Computed values

r²SCAN+rVV10 gives the ligand transfer O* + Htfac → O-H* + tfac* (tfac = trifluoroacetylacetonate), which hands tfac to a top Hf atom (originally bonded to 6 O) on m-HfO₂(1̄11), clean surface (cell area 1.31 nm²) (remark: not checked against measurements; no saddle was found; the barrier from the intact adsorbed state is unknown) an activation barrier (from the start of the path) of 0.00 eV.